First-principles data

PtCr2O8 (C2/m)
functional: r2SCAN + SOC
remark: The undoped crystal's own electrons and holes change the coefficient by 10 μV/K or more up to 10¹⁹ per cm³ at 900 K, and the second set's often at heavier doping and lower temperature too. Those values, of which some even have their sign reversed, hang on the gap, and on giving electrons and holes the same relaxation time. r2SCAN usually makes a gap too narrow. HSE06 gives these bands a gap of 2.12 eV
undoped conductivity over relaxation time (600 K): 0.00097 ×10¹⁸ per Ω m s
undoped conductivity over relaxation time (900 K): 0.038 ×10¹⁸ per Ω m s

Ca4NiO6 (R-3c)
functional: r2SCAN+U + SOC
remark: The holes are so heavy that they may hop rather than move in bands, which the calculation assumes
undoped conductivity over relaxation time (a, 900 K): 0.00014 ×10¹⁸ per Ω m s
undoped conductivity over relaxation time (c, 900 K): 0.00015 ×10¹⁸ per Ω m s

Ag2HgI2S (Cmc2_1)
functional: r2SCAN + SOC
undoped conductivity over relaxation time (900 K): 0.00022 ×10¹⁸ per Ω m s

Cd3O4Zn (Cmmm)
functional: r2SCAN + SOC
remark: The undoped crystal's own electrons and holes change the coefficient by 10 μV/K or more up to 10¹⁹ per cm³ at 300 K, up to 10²⁰ at 600 K and up to 10²⁰ at 900 K, and the second set's often at heavier doping and lower temperature too. Those values, of which some even have their sign reversed, hang on the gap, and on giving electrons and holes the same relaxation time. r2SCAN usually makes a gap too narrow. HSE06 gives these bands a gap of 0.92 eV
undoped conductivity over relaxation time (a, 300 K): 0.25 ×10¹⁸ per Ω m s
undoped conductivity over relaxation time (a, 600 K): 1.8 ×10¹⁸ per Ω m s
undoped conductivity over relaxation time (a, 900 K): 4.5 ×10¹⁸ per Ω m s
undoped conductivity over relaxation time (b, 300 K): 0.31 ×10¹⁸ per Ω m s
undoped conductivity over relaxation time (b, 600 K): 2.1 ×10¹⁸ per Ω m s
undoped conductivity over relaxation time (b, 900 K): 5.1 ×10¹⁸ per Ω m s

GeIrSc (Pnma)
functional: HSE06 + SOC
undoped conductivity over relaxation time (c, 300 K): 16 ×10¹⁸ per Ω m s
undoped conductivity over relaxation time (c, 600 K): 24 ×10¹⁸ per Ω m s
undoped conductivity over relaxation time (c, 900 K): 33 ×10¹⁸ per Ω m s

Cd2GeP4 (Pnma)
functional: r2SCAN + SOC
remark: The undoped crystal's own electrons and holes change the coefficient by 10 μV/K or more up to 10¹⁸ per cm³ at 900 K, and the second set's often at heavier doping and lower temperature too. Those values hang on the gap, and on giving electrons and holes the same relaxation time. r2SCAN usually makes a gap too narrow. HSE06 gives these bands a gap of 1.26 eV
undoped conductivity over relaxation time (600 K): 0.0017 ×10¹⁸ per Ω m s
undoped conductivity over relaxation time (900 K): 0.051 ×10¹⁸ per Ω m s

AgAlHg2Se4 (I-42m)
functional: HSE06 + SOC
undoped conductivity over relaxation time (600 K): 0.00069 ×10¹⁸ per Ω m s
undoped conductivity over relaxation time (900 K): 0.027 ×10¹⁸ per Ω m s

GeSe3TeZr (Cmc2_1)
functional: r2SCAN + SOC
remark: The undoped crystal's own electrons and holes change the coefficient by 10 μV/K or more up to 10¹⁸ per cm³ at 600 K and up to 10¹⁹ at 900 K, and the second set's often at heavier doping and lower temperature too. Those values hang on the gap, and on giving electrons and holes the same relaxation time. r2SCAN usually makes a gap too narrow. HSE06 gives these bands a gap of 0.86 eV
undoped conductivity over relaxation time (a, 300 K): 3.6e-05 ×10¹⁸ per Ω m s
undoped conductivity over relaxation time (a, 600 K): 0.024 ×10¹⁸ per Ω m s
undoped conductivity over relaxation time (a, 900 K): 0.28 ×10¹⁸ per Ω m s
undoped conductivity over relaxation time (b, 300 K): 2.8e-05 ×10¹⁸ per Ω m s
undoped conductivity over relaxation time (b, 600 K): 0.016 ×10¹⁸ per Ω m s
undoped conductivity over relaxation time (b, 900 K): 0.16 ×10¹⁸ per Ω m s